Computed values

Compound, Space group, Method, net spin moment [Bohr magnetons per atom]
SrAuSb, No. 194, r²SCAN, 0.00